{"formula": "4H-SiC", "sg": "P63mc", "case": "Au on Si's site, in its lowest form at each charge", "xc": "hybrid DFT (HSE06)", "remark": "it may have changed its form; not checked against measurements", "transition level above the valence band top at +2% biaxial strain in the (001) plane (+1/0) [eV]": 0.448}